First-principles data

The reaction O-H* + SiMe2(NMe2)2 → O-SiMe2(NMe2)* + HNMe2 (SiMe2(NMe2)2 = bis(dimethylamino)dimethylsilane) on amorphous HfO2 with 6.7×10¹⁴ OH/cm² (in-plane cell area 1.19 nm²) was studied in HSE06-D3(BJ)//r2SCAN+rVV10 (remark: not checked against measurements; one patch of a glass that a learned potential made; other bonds change too), where its energy of the separated products relative to the separated reactants equals -0.82 eV and its energy required to desorb the gaseous product equals 0.60 eV.

Si–Si bond scission by HF2⁻ in water for the silicon model cluster Si(OH)3–SiH2OH (1 M etchant, 3 more waters treated explicitly, associative channel) was studied in ωB97M-V/C-PCM//B3LYP-D4 (remark: this method missed its lab check), where its free energy of the pre-reaction complex with respect to the isolated reactants at 25 °C equals 2.3 kJ/mol, its Gibbs free energy difference ΔG at 25 °C of transition state 1 (Si-F formation accompanied by H transfer) with respect to the sum of the isolated reactants equals 37.7 kJ/mol, its Gibbs energy change from the separated reactants to the first intermediate (adduct) at 25 °C equals 23.6 kJ/mol, its ΔG‡ of TS2 (Si–Si scission, 25 °C) measured from the separated reactants equals 56.5 kJ/mol, its ΔG(separated reactants → Int2) at 25 °C, with the bond cleaved and a new substituent on the central atom equals 28.8 kJ/mol and its Gibbs free energy of TS3 (2 H transfers) relative to the separated reactants at 25 °C equals 38.5 kJ/mol.

B on N's site in wurtzite AlN in P63mc (charge -2, no free-carrier scattering, 1e20 defects/cm³) was studied in r2SCAN + T-matrix and Boltzmann transport (remark: this method missed its lab check on dopants that give free carriers; the defect's scattering is probably a little low; the change in the bonds probably reaches beyond the atoms calculated), where its average phonon-defect scattering rate at 2 THz due to force-constant changes only equals 0.85 ns⁻¹, its average phonon-defect scattering rate at 3 THz due to force-constant changes only equals 130 ns⁻¹, its average phonon-defect scattering rate at 4 THz due to force-constant changes only equals 13 ns⁻¹, its average phonon-defect scattering rate at 6 THz due to force-constant changes only equals 56 ns⁻¹, its average phonon-defect scattering rate at 8 THz due to force-constant changes only equals 90 ns⁻¹ and its average phonon-defect scattering rate at 12 THz due to force-constant changes only equals 86 ns⁻¹.

Within DD-PBE0 on HSE06 geometries, Pb on Si's site in alpha-quartz SiO2 in P3221 (charge +1, spin 1/2, about C1 symmetry, nucleus: Si with 4 O at 1.60 to 1.64 Å, 3.79 Å from the atom with the most spin) (remark: HSE06, which gave the structure, may spread the hole too far; the isotropic part lacks core polarization) is found to have a ²⁹Si Fermi contact term of 1.83 MHz and a b(²⁹Si) (A∥ = a + 2b) of -0.34 MHz.